α-cristobalite SiO2(101) with 4.9 Si-CH3 per nm², surface C atom (bonded to 3 H, and to C of the adsorbate; 1.6 Å above the adsorbate-free surface's top heavy atom) beside reacted CO2 (turned into C2H3O2 (with CH3 from the slab, on Si)), coverage 0.61 per nm² by HSE06 ΔSCF on r²SCAN+rVV10 geometries (remark: its lab check passed, but had no case like this; other products may be lower) => C 1s binding energy (referenced to the vacuum level of the adsorbate-free surface, calibrated to one measured line) 290.62 eV